First-principles data

monoclinic GeSiN₂O in Cc
functional: PBEsol
cell parameter a: 9.175 Å
unit-cell parameter b: 5.668 Å
unit-cell edge length c: 5.005 Å